Simulation summary

formula  symmetry  case  method  formation energy with the Fermi level at midgap [eV]
normal spinel Mg2O4Ti  Fd-3m  substitutional niobium on the titanium site (NbTi), optimal growth conditions for forming the defect  r2SCAN with HSE06 band edges  -0.69